Within PBEsol, ordered Sn2.5Si1.5Pb [Imm2] (+1% biaxial strain in the (001) plane) is found to have a mean density of states in a window of roughly ±0.2 eV centred on EF of 0.178 states/eV per atom, an E_strained − E_unstrained of 1.114 meV atom⁻¹ and a direction-averaged in-plane stress σip (positive for tension) of 0.588 GPa.
Ba2RuCoO6 [Fm-3m] was studied in TM, where its calculated bandgap equals 0.00 eV.
AlB4Sb3As2 [R3m] (+1.5% uniaxial strain along [11-20]) was studied in MACE-MPA-0 (machine-learned potential), where its atomic volume equals 18.3 Å^3/atom.
Mg4RuCu3 [P4/mmm] was studied in PBEsol, where its atomic volume equals 15.0 Å^3/atom.
Ti2CoNiSi4 [Pm] was studied in r2SCAN, where its cell length a equals 4.958 Å, its unit-cell parameter b equals 3.777 Å, its c lattice constant equals 5.952 Å, its density equals 5.329 g/cm3, its nearest-neighbor distance averaged over all atoms equals 2.393 Å and its cell angle beta (conventional cell) equals 114.4 degrees.
Within r2SCAN, ZrTiGe [P-62m] (at 15 GPa) is found to have a ΔV/V of -9.360 %.
Within DD-r2SCANH, C10F8N2 [P21/c] is found to have a calculated Eg (direct) of 6.044 eV.
SnZrO3 [Amm2] (-0.5% biaxial strain in the (010) plane) was studied in PET-OMat-S (machine-learned potential), where its E_strained − E_unstrained equals 0.356 meV atom⁻¹ and its direction-averaged in-plane stress σip (positive for tension) equals -0.781 GPa.